Within PBEsol ΔSCF on r2SCAN+rVV10 geometries, a surface O atom (bonded to 3 Al, and to Hf of the adsorbate; 0.1 Å below the adsorbate-free surface's top heavy atom; one of 3 alike) beside the adsorbed product of the step Hf(NEtMe)4 → Hf(NEtMe)3* + NEtMe* on clean α-Al2O3(0001) surface (areal coverage of 0.73 per square nanometer) (remark: its lab check passed, but had no case like this; the product may have lower forms) is found to have an O 1s core-electron binding energy (CEBE) from the adsorbate-free substrate's vacuum level on a scale anchored to one measured line of 535.84 eV and an O 1s core-level shift with respect to the substrate line of 0.38 eV.